Computed values

wurtzite GaN (space group P63mc), Sb on Ga's site, neutral, 1e20 defects/cm³, averaged over directions by r2SCAN + T-matrix and Boltzmann transport (remark: this method missed its lab check) → lattice thermal conductivity reduction at 300 K 64 %, excess thermal resistivity at 300 K 7.3 m K/kW
Te-doped rutile TiO$_{2}$ (1 Te replacing Ti in 8 formula units), stress-free, space group Cm by r2SCAN+rVV10 (remark: not checked against measurements) → effective number of nearest neighbors around Te 5.6, maximum Te displacement from the ideal position 0.08 Å, maximum O displacement from the ideal position 0.16 Å
SiBr$_{2}$Cl$_{2}$* on Si-terminated HfSi(210) (cell axes b < c < a) by RPBE//rev-vdW-DF2 (remark: the same calculation in rev-vdW-DF2 missed its lab check) → adsorbate binding energy (negative = attractive) 0.13 eV, ΔE$_{form}$ (ref. HCl(g), SiH$_{4}$(g), HBr(g), H$_{2}$(g)) -2.55 eV
AlCl2I on the Al-terminated (001) surface of θ-phase CuAl2 by detailed balance with unit sticking on RPBE//rev-vdW-DF2 (remark: the same calculation in rev-vdW-DF2 missed its lab check on binding energies) → log10(k$_{des}$/s⁻¹) at 200 °C 4.6, log10(k$_{des}$/s⁻¹) at 300 °C 6.7, log10(k$_{des}$/s⁻¹) at 400 °C 8.1
an O vacancy near the interface of amorphous HfO2 on monolayer WS2, 3.2 Å into the amorphous HfO2 from interface 1, at a site bonded to 3 Hf by TASK (remark: one site in one model; one charge is only metastable; the same calculation in HSE06 missed its lab check) → trap energy above the valence band of 1L WS$_{2}$, +1/0 transition 2.81 eV
benzaldehyde adsorbed on hydroxylated monoclinic ZrO2(-111), with 4.5 bridging OH per nm², coverage 0.75 per nm², intact by r2SCAN+rVV10 (remark: not checked against measurements; a bond of the surface opens) → electronic adsorption energy ΔE$_{ads}$, exothermic negative -1.42 eV
intermediate in the aqueous cleavage of the Ge-Ge bond of GeH(GeH3)(SiH3)-GeH3 (a cluster model of SiGe) by OH⁻, 3 further explicit waters, etchant at 1 mol/L, direct path with no adduct; at this point: with the bond broken and a new group on the center by B3LYP-D4/C-PCM → germanium–germanium separation along the bond to the leaving group 4.206 Å, new Ge–O bond length 1.848 Å, angle between the newly formed bond and the leaving-group bond 50 degrees
aqueous reaction HF + Si(OH)3(C(SiH3)3) → SiF(OH)3 + SiH3(CH(SiH3)2), 1 M undissociated species in pure water, implicit solvent only by ωB97M-V/C-PCM//B3LYP-D4 (remark: checked against only a few measurements) → free-energy change ΔG from reactants to products at 25 °C -121.2 kJ mol⁻¹